DFT results

Crystal	Symmetry	Functional	Result
CsRb(SH)2	Pm	r2SCAN+SOC	band gap E_g including spin-orbit coupling (r2SCAN) 3.64 eV
RbC₆HO₄Cl₂·2H₂O	P2₁/c, No. 14	r2SCAN+rVV10	mean Rb Bader volume 26.6 Å³; mean H Bader volume 1.8 Å³; mean C Bader volume 7.2 Å³; mean O Bader volume 17.3 Å³; mean Cl Bader volume 26.0 Å³
ordered Ba₀.₇₅Sr₀.₁₂₅Ca₀.₁₂₅	Amm2, No. 38	DFT (r2SCAN)	logarithmic volume derivative of the magnetic moment 0.40; bulk modulus (K) 9.1 GPa
Ba₆Sb₂PN	P2₁/c, No. 14	r2SCAN+rVV10 shifted to the HSE06 gap	index of refraction at 11° to the a-axis for a wavelength of 589 nm 3.40; principal refractive index at 589 nm (axis inclined 23° to c) 3.47; refractive index along the b axis at 589 nm 3.59